Q: What does r²SCAN give for tetragonal GaCaSr$_{2}$N$_{3}$ (P4/mmm) (applied [110]–[001] shear of +1.8%) (remark: without LO-TO splitting)?
A: The highest-frequency Γ mode without LO–TO splitting is 826 cm^-1.

Task: estimate the GGA-PBEsol result for orthorhombic strontium tin oxide (Cmcm).
Answer: lowest Γ-point phonon frequency excluding acoustic modes (imaginary reported as negative) 88.56 cm^-1, direction-averaged optical dielectric constant 4.372 and static refractive index n(0) averaged over directions 2.091

Q: What does HSE12+SOC give for tetragonal ordered AuIn$_{0.5}$Al$_{0.5}$Te$_{2}$ (I$\bar{4}$) (lattice parameters set to Ag$_{2}$InAlTe$_{4}$ values)?
A: The calculated direct band gap is 0.527 eV.

Q: What does PET-MAD-S 1.6 (machine-learned potential) give for CaAgZn2 (R3m)?
A: The ΔH$_{f}$ is -0.23 eV atom⁻¹.

Task: estimate the GW (G0W0 from r2SCAN) result for Ca2CdO3 (P-3m1).
Answer: calculated direct band gap 4.387 eV

Q: What does r2SCAN+rVV10 give for trigonal Hf$_{6}$N$_{2}$O (P$\bar{3}$1m)?
A: The electronic density of states near the Fermi level (within about 0.2 eV) is 0.515 states/eV per atom.

Q: What does r²SCAN give for NaBaAgSnS4 (I-4) (at 1 GPa)?
A: The mean atomic volume is 25.2 Å³/atom.

Q: What does optB86b-vdW give for monoclinic LuAcNa$_{2}$Se$_{4}$ (P2/m)?
A: The mean atomic volume is 27.3 Å³/atom.

Q: What does GGA-PBEsol give for tetragonal InNb$_{2}$ (I4/mmm)?
A: The calculated energy gap is 0.00 eV.

Task: estimate the r2SCAN50 result for In5Ga2P3As4 (R3m).
Answer: calculated direct band gap 2.782 eV

Q: What does GGA-PBEsol give for tetragonal Cu$_{3}$NiZr$_{4}$ (P4/mmm)?
A: The electronic density of states near the Fermi level (within about 0.2 eV) is 1.214 states/eV per atom.

Task: estimate the SevenNet-l3i5 (machine-learned potential) result for tetragonal Sn$_{2}$La$_{4}$Ca$_{2}$CN (I4/mmm).
Answer: mean atomic volume 26.9 Å³/atom

Task: estimate the mBEEF result for tetragonal CdK$_{2}$O$_{2}$ (I4/mmm).
Answer: ΔH$_{f}$ -1.30 eV atom⁻¹

Q: What does GGA-PBEsol give for tetragonal CdCaF$_{4}$ (I4$_{1}$/amd)?
A: The static k value is 8.5.

Q: What does PET-OMat-S (machine-learned potential) give for tetragonal LaNaGeO$_{4}$ (P4/nmm)?
A: The elastic stiffness constant C$_{44}$ is 54.83 GPa, the Poisson's ratio from the Hill-averaged bulk and shear moduli is 0.275, the polycrystalline P-wave velocity is 6.042 km s⁻¹, the polycrystalline transverse sound velocity is 3.366 km s⁻¹ and the θ$_{D}$^el is 473.6 K.

Q: What does HSE give for tetragonal lutetium orthotantalate (I4$_{1}$/a)?
A: The calculated energy gap is 6.04 eV.

Task: estimate the r²SCAN result for rhombohedral Cu$_{4}$PdY (R3m) (remark: doubtful: the average over energy may be far from the value at the Fermi level itself, and can even change the other way).
Answer: electronic density of states near the Fermi level (within about 0.2 eV) 0.526 states/eV per atom

Task: estimate the HSE06+D3 result for monoclinic I$_{2}$Br (C2) (+2% uniaxial deformation along [010]) (remark: doubtful: it relaxed to a cell whose proportions differ from the given one's by over 8%; without LO-TO splitting).
Answer: highest-frequency Γ mode without LO–TO splitting 178 cm^-1

Task: estimate the LDA (VWN) result for tetragonal CuY$_{3}$ (P4/mmm).
Answer: electronic density of states near the Fermi level (within about 0.2 eV) 1.389 states/eV per atom and average band velocity magnitude at E$_{F}$ 2.376 10⁵ m/s

Task: estimate the GGA-PBEsol result for tetragonal Al$_{3}$PdRh$_{2}$ (P4/mmm).
Answer: product of resistivity and electron mean free path along the c direction 9.272 10⁻¹⁶ Ω m², Poisson's ratio from the Hill-averaged bulk and shear moduli 0.323, polycrystalline P-wave velocity 6.097 km s⁻¹, polycrystalline transverse sound velocity 3.115 km s⁻¹ and θ$_{D}$^el 436.6 K

Q: What does GGA-PBEsol give for monoclinic Ge$_{5}$C (P2$_{1}$)?
A: The ΔH$_{f}$ is 0.48 eV atom⁻¹.

Task: estimate the DD-r2SCANH result for orthorhombic caesium lead bromide (+1.6% uniaxial deformation along [010]).
Answer: calculated direct band gap 4.867 eV

Task: estimate the GGA-PBEsol result for Ta2Co3Cu (R-3m).
Answer: ΔH$_{f}$ -0.15 eV atom⁻¹

Task: estimate the r²SCAN result for cubic SnCo$_{4}$Ag (F$\bar{4}$3m) (remark: doubtful).
Answer: ΔH$_{f}$ 0.22 eV atom⁻¹